[r2SCAN] CaSnAs2 (I-42d): lowest optical-branch frequency at the BZ center (negative for an imaginary mode) = 65.62 1/cm
[rVV10] NbF4 (I4/mmm): lowest optical-branch frequency at the BZ center (negative for an imaginary mode) = 95.54 1/cm